According to DFT-LDA, a (001)-oriented slab of Sc2ZrN3 (scandium zirconium nitride) (around 10 Å thick, {110} surface in the parent cubic setting, substitutional In on the outermost Sc sites) has an electronic density of states near the Fermi level (within about 0.2 eV) of 0.256 states/eV per atom.
At the HSE level, MgLa2Pt2Al3 in Cm shows an electronic density of states near the Fermi level (within about 0.2 eV) of 0.606 states/eV per atom.
According to GGA-PBEsol, L12-ordered CuAu3 (remark: doubtful) has an electronic density of states near the Fermi level (within about 0.2 eV) of 0.250 states/eV per atom.
According to HSEsol, the (010) surface of Sr3Al2Si2 (strontium aluminum silicide) in Immm, No. 71 (thickness t = 4.8 Å) has an electronic density of states near the Fermi level (within about 0.2 eV) of 0.818 states/eV per atom.
At the HSEsol level, Ti2WCo3Ge3 (titanium tungsten cobalt germanide) in Amm2, No. 38 shows an electronic density of states near the Fermi level (within about 0.2 eV) of 0.420 states/eV per atom, a spin polarisation near the Fermi level of 4.65 % and a largest atomic spin magnetic moment of 1.562 Bohr magnetons.
According to HISS, the (10-10) surface of Hf-Zr-Co compound HfZr2Co3 in P-3m1, No. 164 (thickness t = 3.8 Å) has an electronic density of states near the Fermi level (within about 0.2 eV) of 0.375 states/eV per atom, a spin polarisation near the Fermi level of 50.82 % and a largest atomic spin magnetic moment of 1.702 Bohr magnetons.
According to HSE, the (101) surface of Sr-Ru-Ga compound SrRuGa in P4/nmm, No. 129 (thickness t = 3.8 Å) has an electronic density of states near the Fermi level (within about 0.2 eV) of 0.318 states/eV per atom.
At the HISS level, the (100) surface of Mg-Pd-Al compound Mg2Pd5Al in Pbam, No. 55 (thickness t = 10.8 Å) shows an electronic density of states near the Fermi level (within about 0.2 eV) of 0.207 states/eV per atom.
At the PBEsol+SOC level, a 2D sheet of OsO2Cl2 in I4/mmm, No. 139 (N = 2 layers) (remark: doubtful) shows an electronic density of states near the Fermi level (within about 0.2 eV) of 0.890 states/eV per atom and a largest atomic spin magnetic moment of 0.001 Bohr magnetons.
According to GGA-PBEsol, the (100) surface of TiWO3 (titanium tungsten oxide) in C2/m, No. 12 (thickness t = 10.4 Å) has an electronic density of states near the Fermi level (within about 0.2 eV) of 0.545 states/eV per atom.
At the HSE level, the Ca-Mg-Cu compound CaMg2Cu2 in I4/mmm, No. 139 shows an electronic density of states near the Fermi level (within about 0.2 eV) of 0.392 states/eV per atom.
According to HSE12s, the Ti-Ag-Al compound Ti2AgAl3 in P3m1, No. 156 has an electronic density of states near the Fermi level (within about 0.2 eV) of 0.476 states/eV per atom.